Formula, Space group, System, observed, Theory, Remark, Surface energy [J/m²]
L10 PtFe (110), P4/mmm, 7.6 Å thick film, -, EAM (force field), -, 2.68
rhombohedral InGaAsBi (11-20), R3m, 6.6 Å thick film, -, DFT (PBEsol), -, 0.48
monoclinic CuAl2 (001), P2/m, 19.6 Å thick film, -, r2SCAN+rVV10, doubtful: it includes the strain energy of another functional's geometry, 1.21
alpha-AlLiO2 (11-20), R-3m, 8.5 Å thick film, -, r2SCAN meta-GGA, doubtful: it includes the strain energy of another functional's geometry, 2.26
orthorhombic ZrHfO4 (100), Pmmn, 5.4 Å thick film, -, MACE-MPA-0 (machine-learned potential), -, 1.55
B2 CuY (110), -, 12.3 Å thick film, -, DFT (PBE), -, 1.07
monoclinic SnGeSb2Te5 (010), Cm, 9.2 Å thick film, -, DFT (PBE), doubtful: it includes the strain energy of another functional's geometry, 0.20
oP10-CrB4 (010), -, 5.4 Å thick film, -, DFT (PBEsol), -, 4.48
RuO2, P42/mnm, "(001) surface, 4.6 Å film", -, DFT (PBEsol), -, 2.30
LaYO3, R32, "(10-10) surface, 5.2 Å film", -, DFT (PBEsol), -, 1.13
tetragonal RuFe (110), P4/mmm, 3.6 Å thick film, -, MACE-MPA-0 (machine-learned potential), -, 2.15
trigonal VNbC (11-20), P3m1, 6.1 Å thick film, -, DFT-LDA, -, 3.72
rutile TiO2, P42/mnm, "(001) surface, 5.9 Å film", "TiO2 (rutile, P42/mnm): mean surface energy 2.2 J/m² (surface enthalpy)", PET-MAD-S 1.6 (machine-learned potential), -, 1.27
PdNiInSb, Pmn21, "(100) surface, 3.6 Å film", -, r2SCAN+rVV10, doubtful: it includes the strain energy of another functional's geometry, 1.05
hexagonal WHfN2 (11-20), P-6m2, 4.4 Å thick film, -, SevenNet-l3i5 (machine-learned potential), -, 1.39
alpha-WSi2 (110), -, 11.3 Å thick film, -, DFT (PBEsol), -, 2.54